First-principles data

Fe3Co3Ni4 (No. 156) was studied in DFT (r2SCAN), where its volume equals 11.0 Å³ per atom.